Calculated properties

Mg$_{2}$RhAu (space group Fm$\bar{3}$m), (110) surface plane, 8.9 Å film | MS1 (remark: doubtful: it includes the strain energy of another functional's geometry) | surface energy 1.29 J/m2